Computed values

Formula & Space group & Case & Theory & Remark & Result \\
\hline
HfTi4MoN6 & C2/m, #12 & (100) facet, 13.6 Å thin film & r²SCAN & - & surface formation energy 2.6 J/m2 \\
Ti2VSi3 & Amm2, #38 & (010) facet, 7.5 Å thin film & TASK & - & work function Φ 4.2 eV \\
VWC2 & P4/mmm & - & PBEsol+DMFT & - & largest paramagnetic-state d-shell local moment at long times 0.218 μB; max. d-shell μ_inst 1.789 μB; effective mass enhancement 1.195 \\
ordered YSc1.5Al0.5N3 & C2, #5 & neutral Al vacancy, periodic cell with 48 atoms & HISS & doubtful: the moment doesn't fit the electron count, so bands are partly filled on this k-mesh & theoretical widest gap in the density of states around EF 0.874 eV; theoretical E_gap (HOMO-LUMO) 0.000 eV; net spin magnetic moment per cell 2 μB; maximum site-projected spin moment 0.703 μB \\
ordered Hg0.25Zn0.75S0.25Te0.75 & Amm2, #38 & (010) facet, 8.5 Å thin film & HISS & - & conduction band minimum below the vacuum level 4.6 eV \\
Pd5BiSe2 & I4/mmm, #139 & - & HSE06+D3(BJ) & - & electronic DOS in a window of about ±0.2 eV centered on the Fermi energy 0.355 states/eV per atom \\
ordered Sn0.25Si0.25Ge0.5 & C222, #21 & Pb incorporated on the Si sublattice (site 2 of 2), 8.33% Pb-doped & HSE & - & a-axis length 5.865 Å; b-axis lattice constant 17.50 Å; c 5.863 Å; average distance from the dopant site to its 4 nearest neighbors 2.655 Å; volume change per atom 1.595 % \\
Pt2Ag3 & I4/mmm, #139 & (101) facet, 8.3 Å thin film & GGA-PBEsol & - & electronic DOS in a window of about ±0.2 eV centered on the Fermi energy 0.570 states/eV per atom \\
ordered Hg0.4Zn0.6Se & Imm2, #44 & (100) facet, 4.1 Å thin film & LDA & - & theoretical bandgap energy 1.7 eV \\
ordered TiSi0.5Ge0.5 & Pmmm, #47 & neutral Si on the Ge site, 32-atom cell, μi = μi(pure element) & LDA & doubtful: it includes the strain energy of another functional's geometry & defect formation enthalpy ΔHf -0.1 eV \\
NbCu2Zn3 & P4/mmm, #123 & Cd incorporated on the Zn sublattice (14-fold site), sublattice concentration 1/12 & optPBE-vdW & - & electronic DOS in a window of about ±0.4 eV centered on the Fermi energy 0.361 states/eV per atom \\
La2ScInO6 & P21/c, #14 & - & r²SCAN & - & a-axis length 8.187 Å; b-axis lattice constant 5.704 Å; c 5.869 Å \\
TiTaNbIr & F-43m, #216 & (110) facet, 13.4 Å thin film & HSE & doubtful: it includes the strain energy of another functional's geometry & surface formation energy 2.5 J/m2 \\
Mo12PtGe3 & Pmmm, #47 & Sn incorporated on the Ge sublattice (site 2 of 2), sublattice concentration 1/6 & HSE & - & ΔE_sub 1.1 eV \\
Al2Nb2C3 & C2/m & - & r²SCAN & - & average distance from Al to its 5 nearest neighbors 2.151 Å \\
ordered KC2N2I0.5Br0.5 & C2/m, #12 & - & r²SCAN & - & bulk modulus B 13 GPa \\
rock-salt TiC & - & Cr incorporated on the Ti sublattice, 3.7% Cr-doped & r²SCAN & - & electronic DOS in a window of about ±0.4 eV centered on the Fermi energy 0.199 states/eV per atom \\
InSbS3 & C2/m, #12 & two-dimensional structure, number of layers: 1 & r2SCAN+D3(BJ)-ATM & - & directionally averaged hole effective mass (harmonic mean) 0.814 m_e \\
Zr2PS2 & R-3m, #166 & - & rVV10 & - & electronic DOS in a window of about ±0.2 eV centered on the Fermi energy 0.412 states/eV per atom; Hill shear modulus 29.33 GPa; isotropic Young's modulus in the Voigt–Reuss–Hill (VRH) scheme 74.19 GPa; second-order elastic constant C11 149.3 GPa; second-order elastic constant C12 41.43 GPa; second-order elastic constant C13 19.96 GPa \\
Sr2CN2ClBr & Cm, #8 & - & LDA & doubtful: it includes the strain energy of another functional's geometry & E_form -1.7 eV/atom \\
In3Se2S2 & C2/m, #12 & - & PBEsol+D3(BJ) & - & electronic DOS in a window of about ±0.2 eV centered on the Fermi energy 0.195 states/eV per atom \\
Ca2SnO4 & Pbam & Mg substituting for Ca, 1 in 8 & r²SCAN & - & a-axis length 5.721 Å; b-axis lattice constant 9.690 Å; c 3.237 Å; average distance from the dopant site to its 7 nearest neighbors 2.345 Å; volume change per atom -1.551 % \\
beta-BiFeO3 & Pnma & (001) surface, 5.4 Å film & GGA-PBEsol & not the ground state & surface formation energy 0.5 J/m2 \\
Sc4AsTe2Se2 & C2/m, #12 & - & GGA-PBEsol & - & bulk modulus B 59 GPa \\